Simulation summary

compound & space group & system & functional & result \\
\hline
MnCoPt$_{3}$Ni$_{3}$ & Pmmm, No. 47 & 2 + 2 superlattice & PET-OMat-S (machine-learned potential) & mean atomic volume 13 Å³ per atom \\
HgZnSeTe & Pmm2, No. 25 & - & rev-vdW-DF2 & mean atomic volume 30 Å³ per atom \\
MoS2 & - & sheet, two layers, turned 180°, S over Mo & r²SCAN & VBM depth below vacuum 5.6 eV \\
TiSe2 & - & sheet, two layers, parallel, Se over a deeper Se & PBE+D3(BJ) & work function Φ 5.4 eV \\
Al$_{2}$GaP$_{3}$ & P3m1, No. 156 & - & MACE-MPA-0 (machine-learned potential) & mean atomic volume 21 Å³ per atom \\
NbMoSSeTe$_{2}$ & P3m1, No. 156 & 2 + 2 superlattice & rev-vdW-DF2 & formation energy per atom -0.6 eV/atom \\
NbSe$_{2}$ (niobium diselenide) & - & 2D form, two layers, turned 180°, Se over a hollow & SCAN & work function Φ 5.7 eV \\
VSnSe$_{2}$S$_{2}$ & P3m1, No. 156 & 2 + 2 superlattice & PBE+D3(BJ) & D$_{calc}$ 5.147 g/cm^3; nearest-neighbor distance averaged over all atoms 2.519 Å; unit cell dimension a 3.555 Å; c 11.54 Å; mean separation ⟨d⟩ between sulfur and its 3 closest neighbors 2.474 Å; mean separation ⟨d⟩ between selenium and its 3 closest neighbors 2.610 Å \\
CoCl$_{2}$ (cobalt chloride) & - & 2D form, two layers, turned 180°, Cl over a deeper Cl & HSE & net spin moment 1.0 Bohr magnetons per atom \\
TiCrN$_{2}$ & P4/mmm, No. 123 & 1 + 1 superlattice & GGA-PBEsol & electronic density of states near the Fermi level (within about 0.4 eV) 0.468 states/eV per atom; degree of spin polarisation around E$_{F}$ 15.76 %; largest single-site spin moment (m$_{max}$) 1.997 μ_B \\
MoSSe & - & 2D form, two layers, parallel, S over a hollow & LDA & adhesion energy between the two layers 0.311 J/m² \\
NbWGeSi$_{3}$ & Cm, No. 8 & - & r²SCAN & mean atomic volume 14 Å³ per atom \\